Computed values

Mg7Se5Te2 [R3m]
functional: MACE-MPA-0 (machine-learned potential)
lowest ω<sub>opt</sub>(Γ) (< 0 if imaginary): 22.76 cm⁻¹